Simulation summary

* SnHf<sub>4</sub>MgC<sub>2</sub> [P-6m2, #187]: r²SCAN imaginary dielectric function ε<sub>2</sub> (interband only) at 3 eV 10, imaginary dielectric function ε<sub>2</sub> (interband only) at 5 eV 8.6
* Sn<sub>2</sub>Zn<sub>3</sub>PtRh [P6<sub>3</sub>/mmc, #194]: r²SCAN imaginary dielectric function ε<sub>2</sub> (interband only) at 3 eV 12, imaginary dielectric function ε<sub>2</sub> (interband only) at 5 eV 7.9
* Ga<sub>2</sub>Ag<sub>3</sub>Ca [P6/mmm, #191]: r²SCAN imaginary dielectric function ε<sub>2</sub> (interband only) at 0.5 eV 64, imaginary dielectric function ε<sub>2</sub> (interband only) at 0.75 eV 65, imaginary dielectric function ε<sub>2</sub> (interband only) at 1 eV 44, imaginary dielectric function ε<sub>2</sub> (interband only) at 1.25 eV 21, imaginary dielectric function ε<sub>2</sub> (interband only) at 1.5 eV 17, imaginary dielectric function ε<sub>2</sub> (interband only) at 2 eV 15
* Ba2Sr2Mg3 [R-3m]: r²SCAN imaginary dielectric function ε<sub>2</sub> (interband only) at 0.5 eV 99, imaginary dielectric function ε<sub>2</sub> (interband only) at 0.75 eV 42, imaginary dielectric function ε<sub>2</sub> (interband only) at 1 eV 19, imaginary dielectric function ε<sub>2</sub> (interband only) at 1.25 eV 12, imaginary dielectric function ε<sub>2</sub> (interband only) at 1.5 eV 9.4, imaginary dielectric function ε<sub>2</sub> (interband only) at 2 eV 8.4